HSE06 run on chromium(III) fluoride (space group Fd3̄m, #227) finished: calculated Eg = 5.23 eV
r2SCAN+rVV10 run on AgTe₄Ti₂ (space group P1̄, #2) finished: silver 4d density of states at the Fermi energy per eV per silver atom = 0.038, titanium 3d density of states at the Fermi energy per eV per titanium atom = 0.32, tellurium 5s density of states at the Fermi energy per eV per tellurium atom = 0.003, tellurium 5p density of states at the Fermi energy per eV per tellurium atom = 0.12